{"compound": "CdNiCo3O8", "space_group": "#166", "method": "r2SCAN+U", "remark": "the magnetic order is undecided", "net moment [μB/atom]": 0.08}